First-principles data

1. Zn2SnO4 [P4122], Sr on Sn's site: DD-RSH-CAM ZPL for capture of a valence-band hole (initial charge state -1) 2.45 eV, relaxation energy for hole capture in charge state -1 1.18 eV, avg. phonon energy (h⁺ capture at q = -1) 46 meV, lower bound on the HR factor for hole capture at charge -1 25.6, classical barrier ΔE_b for non-radiative hole capture in the -1 charge state 0.35 eV, peak emission energy E_em for hole capture at charge -1 (if radiative) 1.28 eV
2. Ni_3 adsorbed on TMS-functionalized α-cristobalite SiO2(101) (2.4 O-TMS and 2.4 OH groups per nm²), lowest form found, unreacted with the surface: r²SCAN+rVV10 (remark: this method missed its lab check; may include a change of the surface itself; an atom lies within the surface; rests on an intact structure that is metastable against reacting with the surface) energy gain per atom on clustering of isolated adatoms (positive if clustering is favorable) 0.81 eV, detachment energy of one atom to an isolated adatom 1.75 eV
3. As2Se3 (amorphous), one H2 molecule, at one cell's bottleneck, centred 2.2 Å from the nearest atom of the undisturbed glass, closest contact H to Se 2.59 Å: rev-vdW-DF2 on r²SCAN+rVV10 geometries (remark: not checked against measurements; a learned potential made the glass; a lower path may be missing) activation energy for permeation, from the gas phase to the top of the easiest path through the glass 0.45 eV, migration energy E_m (deepest site to the peak of the lowest-barrier path across the glass) 0.52 eV
4. alpha-Al2O3 [R-3c, no. 167], Pt_i diffusion, path: the lowest for long-range travel, charge 0: HSE06 (remark: depends on the cell's size; a rival form or path lies close; not checked against measurements) lowest eigenvalue of the saddle-point elastic dipole tensor relative to the orientation-averaged ground state (positive for lattice expansion) -4.9 eV, intermediate principal component of the activation elastic dipole, saddle point minus orientation-averaged ground state (positive if it expands the crystal) -2.8 eV, largest eigenvalue of ΔP_ij = P_ij(saddle) − ⟨P_ij(ground state)⟩ averaged over orientations (positive for lattice expansion) 5.4 eV
5. Tl-doped 4H-SiC (P6₃mc, 3.0×10²¹ cm⁻³, 6.25% of Si sites substituted), periodic array of neutral dopants, site beside 4 C (hexagonal), at the undoped r2SCAN lattice, site symmetry 3m, no spin-orbit coupling: HSE06 on r²SCAN geometries (remark: not checked against measurements; another form is close in energy, and other methods may prefer it; the valence band edge is ill-defined) calculated centroid of the lowest minority-spin in-gap impurity band above the VBM 0.10 eV, calculated bottom of the lowest minority-spin impurity band in the gap, above the valence band edge -0.38 eV, calculated upper edge of the lowest impurity band for minority spin in the forbidden gap relative to the valence-band top 1.42 eV, filling fraction of the lowest-lying minority-spin impurity band within the gap 89 %, localisation on the Tl atom of the lowest minority-spin in-gap impurity band 19 %, share of the lowest minority-spin intragap impurity band carried by the host atoms adjacent to the Tl dopant 39 %
6. C [Fd-3m], Os on C's site, charge -1, spin 1/2, about C3v symmetry, nucleus: C with 3 C at 1.50 Å and 1 Os at 1.82 Å, 1.82 Å from the atom with the most spin: PBEsol on HSE06 geometries isotropic ¹³C hyperfine coupling constant 80.3 MHz, axial component b of the carbon-13 hyperfine tensor (A∥ = a + 2b) 18.4 MHz, Voronoi atomic spin population ρ 0.157 electrons
7. polar Pca2₁ phase of HfO2 with 6.25 cat.% Li and compensating vacancies on 4.69% of O sites, stress-free, one quasi-random Hf30Li2O61 cell, single domain, axis 1 the long one and 3 along the polarization as counted from fluorite: r²SCAN+rVV10 e33^clamped-ion 0.47 C/m², e33 (internal-strain contribution) -0.92 C/m², elastic constant C33 without internal-strain relaxation 449 GPa
8. H2 adsorbed on the clean Pd(111) surface, coverage 0.95 per nm², intact: rev-vdW-DF2 (remark: at best metastable, as a reacted form is lower in r2SCAN+rVV10) minimum H-Pd distance between adsorbate H and surface Pd 1.77 angstrom